According to HSE06 (relaxed in HSE06), interstitial H in amorphous Sn-Zn oxide (Sn:Zn = 1:2) (Fermi level at the conduction band minimum, against ½H2) (remark: a learned potential made the glass; not checked against measurements) has a formation energy spread (1σ) over sites at charge +1 of 0.21 eV.